Crystal, System, Functional, Result
HCHO(a) → HCO(a) + H(a) on the Mo(321) facet, -, harmonic transition-state theory on RPBE//rev-vdW-DF2, "log10 kf(200 °C) in s⁻¹ 8.9; log10 kf(300 °C) in s⁻¹ 9.7; log10 kf(400 °C) in s⁻¹ 10.2; lg(k_rev/s⁻¹) at 300 °C, site-normalised, unit coverages 5.0; common logarithm of the reaction probability per molecule striking the surface from the gas at 300 °C 0.0"
the reaction CH3C(C)CHC(C)CH3* → CH3C(C)CH* + CH3CC* on Ru(0001) precovered with 2.0 CN per nm², 1.02 nm² cell, harmonic transition-state theory on RPBE//rev-vdW-DF2, "log10 kf(200 °C) in s⁻¹ -1.1; log10 kf(300 °C) in s⁻¹ 1.5; log10 kf(400 °C) in s⁻¹ 3.3; lg(k_rev/s⁻¹) at 300 °C, site-normalised, unit coverages 3.3"